Calculated properties

Formula & Symmetry & Theory & Result & experimental value \\
\hline
AlRhCl6 & C2 & r²SCAN+rVV10 shifted to the HSE06 gap & refractive index extrapolated to infinite wavelength 2.01; clamped-ion dielectric permittivity ε(∞) 4.04; optical constant n at 589 nm 2.08; optical anisotropy Δn in the long-wavelength limit 0.103; birefringence at a wavelength of 589 nm 0.126; Abbe value 18 & - \\
Fr2KAl3F12 & R-3m & r²SCAN shifted to the HSE06 gap & refractive index extrapolated to infinite wavelength 1.45; clamped-ion dielectric permittivity ε(∞) 2.12; optical constant n at 589 nm 1.46; optical anisotropy Δn in the long-wavelength limit 0.003; birefringence at a wavelength of 589 nm 0.003; Abbe value 110 & - \\
CaCl6DyK & P-31c & r²SCAN+rVV10 shifted to the HSE06 gap & refractive index extrapolated to infinite wavelength 1.64; clamped-ion dielectric permittivity ε(∞) 2.69; optical constant n at 589 nm 1.66; optical anisotropy Δn in the long-wavelength limit 0.016; birefringence at a wavelength of 589 nm 0.017; Abbe value 44 & - \\
F6Li2Ru & P42/mnm & r²SCAN shifted to the HSE06 gap & refractive index extrapolated to infinite wavelength 1.62; clamped-ion dielectric permittivity ε(∞) 2.64; optical constant n at 589 nm 1.65; optical anisotropy Δn in the long-wavelength limit 0.034; birefringence at a wavelength of 589 nm 0.036; absorption threshold for vertical transitions at α = 1 μm⁻¹ 3.54 eV & - \\
As2GeRb2 & Ibam & r²SCAN+rVV10 shifted to the HSE06 gap & refractive index extrapolated to infinite wavelength 2.52; clamped-ion dielectric permittivity ε(∞) 6.37; optical constant n at 589 nm 3.02; optical anisotropy Δn in the long-wavelength limit 0.402; birefringence at a wavelength of 589 nm 0.482; absorption threshold for vertical transitions at α = 1 μm⁻¹ 1.93 eV & - \\
C16H14I2N2 & P21/c & r²SCAN+rVV10 shifted to the HSE06 gap & refractive index extrapolated to infinite wavelength 1.87; clamped-ion dielectric permittivity ε(∞) 3.49; optical constant n at 589 nm 1.94; optical anisotropy Δn in the long-wavelength limit 0.209; birefringence at a wavelength of 589 nm 0.222; Abbe value 17 & - \\
CsLaTe2 & R-3m & r²SCAN+rVV10 shifted to the HSE06 gap & refractive index extrapolated to infinite wavelength 2.39; clamped-ion dielectric permittivity ε(∞) 5.73; optical constant n at 589 nm 2.66; optical anisotropy Δn in the long-wavelength limit 0.113; birefringence at a wavelength of 589 nm 0.192; absorption threshold for vertical transitions at α = 1 μm⁻¹ 2.73 eV & - \\
C16H12FNO5S & P-1 & r²SCAN+rVV10 shifted to the HSE06 gap & refractive index extrapolated to infinite wavelength 1.73; clamped-ion dielectric permittivity ε(∞) 2.99; optical constant n at 589 nm 1.77; optical anisotropy Δn in the long-wavelength limit 0.198; birefringence at a wavelength of 589 nm 0.221; Abbe value 25 & - \\
Be3F12K2Zn2 & P213 & r²SCAN shifted to the HSE06 gap & refractive index extrapolated to infinite wavelength 1.38; clamped-ion dielectric permittivity ε(∞) 1.91; optical constant n at 589 nm 1.39; Abbe value 120; absorption threshold for vertical transitions at α = 1 μm⁻¹ 9.09 eV; computed onset–gap separation (E_onset − E_gap) 0.85 eV & - \\
LaNiO6SrTa & F-43m & r²SCAN+U shifted to the HSE06 gap & refractive index extrapolated to infinite wavelength 2.08; clamped-ion dielectric permittivity ε(∞) 4.32; optical constant n at 589 nm 2.12; Abbe value 36; absorption threshold for vertical transitions at α = 1 μm⁻¹ 4.98 eV; computed onset–gap separation (E_onset − E_gap) 0.18 eV & - \\
CdGeTe4Tl2 & I-42m & r²SCAN+rVV10 shifted to the HSE06 gap & refractive index extrapolated to infinite wavelength 3.44; clamped-ion dielectric permittivity ε(∞) 11.8; optical constant n at 589 nm 4.06; optical anisotropy Δn in the long-wavelength limit 0.102; birefringence at a wavelength of 589 nm 0.847; absorption threshold for vertical transitions at α = 1 μm⁻¹ 1.27 eV & - \\
HfO8P2Rb2 & P-3 & r²SCAN shifted to the HSE06 gap & refractive index extrapolated to infinite wavelength 1.59; clamped-ion dielectric permittivity ε(∞) 2.52; optical constant n at 589 nm 1.60; optical anisotropy Δn in the long-wavelength limit 0.004; birefringence at a wavelength of 589 nm 0.005; Abbe value 60 & - \\
perovskite BiO3Rh & - & r²SCAN shifted to the HSE06 gap & refractive index extrapolated to infinite wavelength 3.05; clamped-ion dielectric permittivity ε(∞) 9.32; optical constant n at 589 nm 3.88; optical anisotropy Δn in the long-wavelength limit 0.184; birefringence at a wavelength of 589 nm 0.593; absorption threshold for vertical transitions at α = 1 μm⁻¹ 1.98 eV & - \\
Cl6CoInTl & C2 & r²SCAN+U+rVV10 shifted to the HSE06 gap & refractive index extrapolated to infinite wavelength 1.84; clamped-ion dielectric permittivity ε(∞) 3.38; optical constant n at 589 nm 1.88; optical anisotropy Δn in the long-wavelength limit 0.010; birefringence at a wavelength of 589 nm 0.011; Abbe value 29 & - \\
4H-germanium & - & r²SCAN shifted to the HSE06 gap & refractive index extrapolated to infinite wavelength 3.87; clamped-ion dielectric permittivity ε(∞) 15.0; optical constant n at 589 nm 4.95; optical anisotropy Δn in the long-wavelength limit 0.005; birefringence at a wavelength of 589 nm 0.386; absorption threshold for vertical transitions at α = 1 μm⁻¹ 0.82 eV & Ge (Fd-3m): refractive index 4 (rounded); Ge (diamond, Fd-3m): electronic permittivity 16 (298 K) \\
EuIrO6Sr3 & R-3c & r²SCAN shifted to the HSE06 gap & refractive index extrapolated to infinite wavelength 2.25; clamped-ion dielectric permittivity ε(∞) 5.05; optical constant n at 589 nm 2.56; optical anisotropy Δn in the long-wavelength limit 0.497; birefringence at a wavelength of 589 nm 1.728; absorption threshold for vertical transitions at α = 1 μm⁻¹ 1.67 eV & - \\
BiHg2Na3O6 & C2/m & r²SCAN shifted to the HSE06 gap & refractive index extrapolated to infinite wavelength 2.14; clamped-ion dielectric permittivity ε(∞) 4.57; optical constant n at 589 nm 2.28; optical anisotropy Δn in the long-wavelength limit 0.131; birefringence at a wavelength of 589 nm 0.141; absorption threshold for vertical transitions at α = 1 μm⁻¹ 1.97 eV & - \\
alluaudite-type Fe3NaO12P3 & - & r²SCAN+U shifted to the HSE06 gap & refractive index extrapolated to infinite wavelength 2.08; clamped-ion dielectric permittivity ε(∞) 4.33; optical constant n at 589 nm 1.70; optical anisotropy Δn in the long-wavelength limit 0.386; birefringence at a wavelength of 589 nm 0.400; absorption threshold for vertical transitions at α = 1 μm⁻¹ 1.23 eV & - \\
CdTe2Zn & P3m1 & r²SCAN shifted to the HSE06 gap + spin-orbit coupling & refractive index extrapolated to infinite wavelength 2.69; clamped-ion dielectric permittivity ε(∞) 7.25; optical constant n at 589 nm 2.96; optical anisotropy Δn in the long-wavelength limit 0.047; birefringence at a wavelength of 589 nm 0.089; absorption threshold for vertical transitions at α = 1 μm⁻¹ 1.58 eV & - \\
KNp3O12Tl2 & R-3m & r²SCAN shifted to the HSE06 gap & refractive index extrapolated to infinite wavelength 2.21; clamped-ion dielectric permittivity ε(∞) 4.89; optical constant n at 589 nm 2.36; optical anisotropy Δn in the long-wavelength limit 0.076; birefringence at a wavelength of 589 nm 0.182; absorption threshold for vertical transitions at α = 1 μm⁻¹ 3.07 eV & - \\
AlBiHf2Ni2 & I-42d & r²SCAN shifted to the HSE06 gap & refractive index extrapolated to infinite wavelength 4.55; clamped-ion dielectric permittivity ε(∞) 20.7; optical constant n at 589 nm 4.56; optical anisotropy Δn in the long-wavelength limit 0.038; birefringence at a wavelength of 589 nm 0.218; absorption threshold for vertical transitions at α = 1 μm⁻¹ 0.88 eV & - \\
O4Se8Sm7V & Pbam & r²SCAN shifted to the HSE06 gap & refractive index extrapolated to infinite wavelength 2.39; clamped-ion dielectric permittivity ε(∞) 5.73; optical constant n at 589 nm 2.50; optical anisotropy Δn in the long-wavelength limit 0.158; birefringence at a wavelength of 589 nm 0.195; absorption threshold for vertical transitions at α = 1 μm⁻¹ 3.27 eV & - \\
dithallium pentasulfide & P212121 & r²SCAN+rVV10 shifted to the HSE06 gap & refractive index extrapolated to infinite wavelength 2.63; clamped-ion dielectric permittivity ε(∞) 6.92; optical constant n at 589 nm 2.92; optical anisotropy Δn in the long-wavelength limit 0.113; birefringence at a wavelength of 589 nm 0.142; absorption threshold for vertical transitions at α = 1 μm⁻¹ 2.56 eV & - \\
barium aluminum silicate & P-3m1 & r²SCAN shifted to the HSE06 gap & refractive index extrapolated to infinite wavelength 1.56; clamped-ion dielectric permittivity ε(∞) 2.42; optical constant n at 589 nm 1.57; optical anisotropy Δn in the long-wavelength limit 0.002; birefringence at a wavelength of 589 nm 0.002; Abbe value 70 & BaAl2Si2O8 (celsian, C2/c): refractive index 1.59 (at 589 nm, single value for birefringent crystal), size of the birefringence 0.01 (at 589 nm) \\
Zn7(SO4)2(OH)10 & P-1 & r²SCAN shifted to the HSE06 gap & refractive index extrapolated to infinite wavelength 1.65; clamped-ion dielectric permittivity ε(∞) 2.72; optical constant n at 589 nm 1.66; optical anisotropy Δn in the long-wavelength limit 0.007; birefringence at a wavelength of 589 nm 0.007; Abbe value 66 & - \\
Al3C3Dy & P63/mmc & r²SCAN shifted to the HSE06 gap & refractive index extrapolated to infinite wavelength 3.08; clamped-ion dielectric permittivity ε(∞) 9.49; optical constant n at 589 nm 3.56; optical anisotropy Δn in the long-wavelength limit 0.124; birefringence at a wavelength of 589 nm 0.209; absorption threshold for vertical transitions at α = 1 μm⁻¹ 1.63 eV & - \\
S4Sn2Sr & Pnma & r²SCAN+rVV10 shifted to the HSE06 gap & refractive index extrapolated to infinite wavelength 2.44; clamped-ion dielectric permittivity ε(∞) 5.95; optical constant n at 589 nm 2.71; optical anisotropy Δn in the long-wavelength limit 0.125; birefringence at a wavelength of 589 nm 0.136; absorption threshold for vertical transitions at α = 1 μm⁻¹ 2.30 eV & - \\
Br6CsYZn & P312 & r²SCAN+rVV10 shifted to the HSE06 gap & refractive index extrapolated to infinite wavelength 1.76; clamped-ion dielectric permittivity ε(∞) 3.11; optical constant n at 589 nm 1.80; optical anisotropy Δn in the long-wavelength limit 0.020; birefringence at a wavelength of 589 nm 0.025; Abbe value 28 & - \\
Ho2(C2O4)(HPO3)2·4H2O & P-1 & r²SCAN shifted to the HSE06 gap & refractive index extrapolated to infinite wavelength 1.60; clamped-ion dielectric permittivity ε(∞) 2.56; optical constant n at 589 nm 1.61; optical anisotropy Δn in the long-wavelength limit 0.103; birefringence at a wavelength of 589 nm 0.110; Abbe value 64 & - \\
BaCl4Fe & I4122 & r²SCAN+U+rVV10 shifted to the HSE06 gap & refractive index extrapolated to infinite wavelength 1.67; clamped-ion dielectric permittivity ε(∞) 2.78; optical constant n at 589 nm 1.69; optical anisotropy Δn in the long-wavelength limit 0.036; birefringence at a wavelength of 589 nm 0.039; Abbe value 37 & - \\
As2Co2CuO8 & P-1 & r²SCAN+U shifted to the HSE06 gap & refractive index extrapolated to infinite wavelength 1.86; clamped-ion dielectric permittivity ε(∞) 3.44; optical constant n at 589 nm 1.90; optical anisotropy Δn in the long-wavelength limit 0.129; birefringence at a wavelength of 589 nm 0.156; Abbe value 27 & - \\
As2HgRb4 & R-3m & r²SCAN+rVV10 shifted to the HSE06 gap & refractive index extrapolated to infinite wavelength 2.34; clamped-ion dielectric permittivity ε(∞) 5.46; optical constant n at 589 nm 2.96; optical anisotropy Δn in the long-wavelength limit 0.649; birefringence at a wavelength of 589 nm 1.108; absorption threshold for vertical transitions at α = 1 μm⁻¹ 2.04 eV & - \\